Calculated properties

- K2Li2HfS4 (C2/m), +2.25% shear strain between [010] and [001]: r2SCAN meta-GGA (remark: doubtful) electron effective mass m* 0.55 mₑ
- SrBiO3 (P21/c): r2SCAN meta-GGA calculated min. direct gap 1.393 eV
- CuAsSe4 (C2/m, monoclinic), sheared by +3.6% between the [100] and [010] axes: DFT (PBEsol) electronic DOS in a window of about ±0.2 eV centered on the Fermi energy 0.519 states/eV per atom, energy difference ΔE with respect to the unstrained lattice 1.177 meV/atom, shear stress 0.485 GPa
- Au2Ge (Fm-3m), on the lattice of Au2Si: r2SCAN meta-GGA c44 21.26 GPa, Poisson's ratio from the Hill-averaged bulk and shear moduli 0.443, aggregate compressional wave velocity VP 3.629 km/s, polycrystalline transverse sound velocity 1.166 km/s, ΘD (elastic) 151.2 K
- tetragonal yttrium disilicide: r2SCAN meta-GGA electronic DOS in a window of about ±0.2 eV centered on the Fermi energy 0.403 states/eV per atom
- Mn6O (P-31m, trigonal): vdW-DF-cx electronic DOS in a window of about ±0.2 eV centered on the Fermi energy 1.139 states/eV per atom
- MgAl2Se2Te2 (C2, monoclinic): HSE06 hybrid DFT a 8.368 Å, lattice parameter b 11.19 Å, unit cell dimension c 5.952 Å, ρ_calc 4.008 g cm⁻³, ⟨dNN⟩ 2.495 Å, ∠(a, c) of the conventional cell 133.1 °
- Si5CSn4 (R3m, rhombohedral): r2SCAN meta-GGA cell volume per atom 23.5 Å3/atom
- Li6UO6 (hexalithium uranate) (R-3m, rhombohedral), ε_biax = +1% in the (0001) plane: PBEsol+U+SOC calculated energy gap 2.83 eV
- C14H16Ag2N6O8 (P-1, triclinic), under an applied pressure of 2 GPa: r2SCAN+D3(BJ) maximum distance from N to its first-shell neighbors 1.379 Å, relative volume change -9.073 %
- Ca2SiSe4 (P21/m, monoclinic): DFT (PBEsol) E_f -1.30 eV per atom
- Lu4SnSiS2 (I-4m2, tetragonal): rev-vdW-DF2+U electronic DOS in a window of about ±0.2 eV centered on the Fermi energy 0.228 states/eV per atom
- PtV2S6 (C2/m, monoclinic), +2% strain applied along the [010] axis: r2SCAN+D3(BJ) calculated energy gap 0.00 eV
- GeI3F (Pnma), at 4.5 GPa: r2SCAN+D3(BJ) cell volume per atom 29.6 Å3/atom
- Sn3Se2Te4 (P-6m2, hexagonal): rVV10 cell volume per atom 32.3 Å3/atom
- IrCo2Cu2Al (Imm2, orthorhombic), under an applied pressure of 3 GPa: DFT (PBEsol) cell volume per atom 12.0 Å3/atom